At the r2SCAN+rVV10 level, the band of the Si-Cl stretch of Cl bonded to Si (mixed with the motion of the slab's own bonds; one mode per cell) at the reacting site after the step MoO2Cl2 → MoO2Cl* + Cl* on p(2×2) asymmetric-dimer phase of bare Si(100) (simulation cell of 1.2 nm²) (remark: the product may have lower forms) shows a harmonic wavenumber of 533 cm^-1.